Calculated properties

A pair made of aluminum-site hafnium and aluminum-site zinc in sapphire (alumina) (charge -1, spin 1/2, about C1 symmetry, nucleus: Zn with 6 O at 1.91 to 2.25 Å, part of the defect, 2.82 Å from the atom with the most spin) was studied in r²SCAN on HSE06 geometries, where its ⁶⁷Zn electric quadrupole coupling e²qQ/h equals 17.7 MHz and its net spin within the atom's Voronoi cell equals 0.008 electrons.